First-principles data

r2SCAN run on TlCu₆Pd₂₅S₁₄ [Cm, No. 8], (001) surface plane finished: molecular H₂ adsorption energy (DFT, r2SCAN) = -0.49 eV
r2SCAN run on Pa₃GeSe₂ [Immm, No. 71], (001) surface plane finished: molecular H₂ adsorption energy (DFT, r2SCAN) = -0.27 eV
r2SCAN run on CaCo₃O₆ [Cmcm, No. 63], (001) surface plane finished: molecular H₂ adsorption energy (DFT, r2SCAN) = -0.23 eV
r2SCAN run on wolframite-type ScTaO4 [P2/c], (010) surface finished: molecular H₂ adsorption energy (DFT, r2SCAN) = -0.14 eV